Compound; Space group; Theory; Mean density of states in a window of roughly ±0.2 eV centred on EF [states/eV per atom]
HfMoAs; P-62m; WC; 0.387